Calculated properties

bixbyite In2O3 (Ia-3), diffusion of O-site Cl via O vacancies, path: the lowest for long-range travel, charge +3 / r2SCAN (remark: not checked against measurements) / diffusion energy barrier: 2.10 eV
B20 CoSi (P2_13), N on the Si site / RPBE (remark: not checked against measurements) / relaxation volume ΔV_rel: 1.0 Å³ / local moment of the impurity atom: 0.0 μB / total magnetization change on defect formation: 0.0 μB / formation energy sensitivity to equibiaxial tensile strain in the (001) plane, ∂E_form/∂ε: -15 meV/% / strain derivative of the defect formation energy under uniaxial tension along [100]: -5 meV/%
oxygen–potassium neutral-atom pair in isolation, lowest electronic state found, unrestricted calculation / scalar-relativistic r²SCAN / ⟨S**2⟩ at r = 1.4 Å: 0.75 / ⟨S**2⟩ at r = 1.5 Å: 0.75 / ⟨S**2⟩ at r = 1.6 Å: 0.75 / ⟨S**2⟩ at r = 1.8 Å: 0.76
α-cristobalite SiO2(101) slab terminated by 2.4 Me3SiO and 2.4 OH groups per nm² of surface, C atom (in C7H6O; bonded to H and 2 C; one of 5 alike) of reacted benzaldehyde (turned into C8H9O (with CH3 from the slab, on Si)), at a coverage of 0.61/nm² / HSE06 ΔSCF on r²SCAN+rVV10 geometries (remark: its lab check passed, but had no case like this; one of several forms of this termination; other products may be lower) / C 1s core-level binding energy (CLBE, from the surface's pre-adsorption vacuum level, aligned to one measured peak): 289.13 eV